DFT results

tetragonal Mo1 Si2 [I4/mmm], free-standing [001] nanowire (d = 0.63 nm), 18 atoms per repeat, as Mo6Si12, in a competing spin state with moments of up to 0.13 μB that sum to 0.5 μB; r2SCAN (remark: not checked against measurements; another spin state competes); ballistic conductance per cross-sectional area (300 K, current along the wire) 1.13 ×10¹⁵ S/m²
cubic Co [Fm3̄m], free-standing [100] nanowire (d = 0.59 nm), 9 atoms per repeat, in a competing spin state with moments of up to 2.16 μB that sum to 18.31 μB; r2SCAN on rescaled PBEsol geometries (remark: not checked against measurements; another spin state competes); ballistic conductance per cross-sectional area (300 K, current along the wire) 1.41 ×10¹⁵ S/m²
cubic Al3 Sc1 [Pm3̄m], free-standing [100] nanowire (d = 0.65 nm), 8 atoms per repeat, as Al6Sc2, in a competing spin state with moments of up to 0.09 μB that sum to 0.16 μB; r2SCAN (remark: not checked against measurements; another spin state competes); ballistic conductance per cross-sectional area (300 K, current along the wire) 0.713 ×10¹⁵ S/m²